Calculations on the transition state of the gas-phase ligand exchange SiH3N(CH3)2 + Ga(CH3)3 → SiH2(CH3)(N(CH3)2) + GaH(CH3)2 (on the singlet surface) with ωB97X-D3(BJ) yield a r(Ga–H) for the bond being formed of 1.70 Å and a forming-bond Ga-H Mayer BO of 0.39.